Q: What does HSE06 (partly with r2SCAN force constants) + T-matrix and Boltzmann transport give for interstitial Cu in monoclinic HfO2 (space group P21/c) (charge +1, no free-carrier scattering, 1e20 defects/cm³, 300 K, relaxation-time approximation) (remark: the same calculation in r2SCAN missed its lab check on dopants that give free carriers; the defect's scattering is probably a little low; the host's anharmonic force constants fit less well than usual; rough, as an atom is too loosely held to be harmonic)?
A: The phonon frequency (below which 50% of the heat is carried) is 2.3 THz and the phonon mean free path (below which 50% of the heat is carried) is 38 nm.

Task: estimate the HSE06 (partly with r2SCAN force constants) + T-matrix and Boltzmann transport result for substitutional Ca in cubic diamond (carbon) (300 K, defect conc. 1E20/cm3, q = +2, 2 unpaired e⁻, relaxation-time approx., excl. free-carrier scattering) (remark: the same calculation in r2SCAN missed its lab check on dopants that give free carriers; leaves out scattering by the defect's spin or reorientation; may not be converged in the phonon mesh; rough, as its spin state depends on the k-points).
Answer: phonon frequency (below which 50% of the heat is carried) 9.9 THz and phonon mean free path (below which 50% of the heat is carried) 230 nm

Q: What does PBEsol (partly with r2SCAN force constants) + T-matrix and Boltzmann transport give for a Ni interstitial in α-gallium sesquioxide (space group R3̄c) (300 K, defect conc. 1E20/cm3, q = +2, 2 unpaired e⁻, relaxation-time approx., excl. free-carrier scattering) (remark: the same calculation in r2SCAN missed its lab check on dopants that give free carriers; the defect's scattering is probably a little low; leaves out scattering by the defect's spin or reorientation)?
A: The phonon frequency (below which 50% of the heat is carried) is 2.2 THz and the phonon mean free path (below which 50% of the heat is carried) is 58 nm.

Task: estimate the r2SCAN + T-matrix and Boltzmann transport result for a vacancy on O's site in monoclinic ZrO2 (space group P21/c) (fourfold O site, neutral, 1e20 defects/cm³, 300 K, relaxation-time approximation) (remark: this method missed its lab check; the host's anharmonic force constants fit less well than usual; a lower structure may have been missed; this charge state may not be the stable one).
Answer: phonon frequency (below which 50% of the heat is carried) 2.9 THz and phonon mean free path (below which 50% of the heat is carried) 26 nm

Q: What does r2SCAN + T-matrix and Boltzmann transport give for Y at the In position in wurtzite indium mononitride (neutral defects, 1 × 10²⁰ cm⁻³, 300 K, RTA) (remark: this method missed its lab check)?
A: The phonon frequency (below which 50% of the heat is carried) is 2.2 THz and the phonon mean free path (below which 50% of the heat is carried) is 200 nm.

Q: What does PBEsol (partly with r2SCAN force constants) + T-matrix and Boltzmann transport give for substitutional Cr in diamond-cubic germanium (space group Fd3̄m) (neutral defect with 2 unpaired electrons, concentration 1 × 10²⁰ cm⁻³, T = 300 K, RTA) (remark: the same calculation in r2SCAN missed its lab check; leaves out scattering by the defect's spin or reorientation; from a small supercell, whose images affect the defect strongly; the host's gap nearly or wholly closes in this functional; sensitive to a small gap between the defect's levels)?
A: The phonon frequency (below which 50% of the heat is carried) is 0.96 THz and the phonon mean free path (below which 50% of the heat is carried) is 630 nm.

Task: estimate the r2SCAN + T-matrix and Boltzmann transport result for Pd at the Zn position in wurtzite zinc monoxide (300 K, defect conc. 1E20/cm3, q = +1, 3 unpaired e⁻, relaxation-time approx., excl. free-carrier scattering) (remark: this method missed its lab check on dopants that give free carriers; the defect's scattering is probably a little low; leaves out scattering by the defect's spin or reorientation).
Answer: phonon frequency (below which 50% of the heat is carried) 2.2 THz and phonon mean free path (below which 50% of the heat is carried) 79 nm

Task: estimate the HSE06 (partly with r2SCAN force constants) + T-matrix and Boltzmann transport result for a C interstitial in alpha-aluminum(III) oxide (charge state -2, free-carrier scattering neglected, defect concentration 1 × 10²⁰ cm⁻³, T = 300 K, RTA) (remark: the same calculation in r2SCAN missed its lab check on dopants that give free carriers; the defect's scattering is probably a little low).
Answer: phonon frequency (below which 50% of the heat is carried) 4.1 THz and phonon mean free path (below which 50% of the heat is carried) 38 nm

Task: estimate the PBEsol (partly with r2SCAN force constants) + T-matrix and Boltzmann transport result for a Zn interstitial in wurtzite gallium mononitride (neutral defects, 1 × 10²⁰ cm⁻³, 300 K, RTA) (remark: the same calculation in r2SCAN missed its lab check).
Answer: phonon frequency (below which 50% of the heat is carried) 1.8 THz and phonon mean free path (below which 50% of the heat is carried) 1000 nm

Q: What does HSE06 (partly with r2SCAN force constants) + T-matrix and Boltzmann transport give for Co at the B position in cubic boron nitride (space group F4̄3m) (neutral defect with 2 unpaired electrons, concentration 1 × 10²⁰ cm⁻³, T = 300 K, RTA) (remark: the same calculation in r2SCAN missed its lab check; leaves out scattering by the defect's spin or reorientation; rough, as its electronic state depends on the k-points; the force constants are rough)?
A: The phonon frequency (below which 50% of the heat is carried) is 11 THz and the phonon mean free path (below which 50% of the heat is carried) is 64 nm.

Q: What does PBEsol (partly with r2SCAN force constants) + T-matrix and Boltzmann transport give for the zinc monovacancy (V_Zn) in zinc-blende ZnTe (charge state -2, free-carrier scattering neglected, defect concentration 1 × 10²⁰ cm⁻³, T = 300 K, RTA) (remark: the same calculation in r2SCAN missed its lab check on dopants that give free carriers; the defect's scattering is probably a little low; a lower structure may have been missed; this charge state may not be the stable one)?
A: The phonon frequency (below which 50% of the heat is carried) is 0.84 THz and the phonon mean free path (below which 50% of the heat is carried) is 330 nm.

Q: What does PBEsol (partly with r2SCAN force constants) + T-matrix and Boltzmann transport give for Fe at the Al position in zinc-blende aluminium antimonide (neutral defect with 5 unpaired electrons, concentration 1 × 10²⁰ cm⁻³, T = 300 K, RTA) (remark: the same calculation in r2SCAN missed its lab check; leaves out scattering by the defect's spin or reorientation)?
A: The phonon frequency (below which 50% of the heat is carried) is 1.1 THz and the phonon mean free path (below which 50% of the heat is carried) is 480 nm.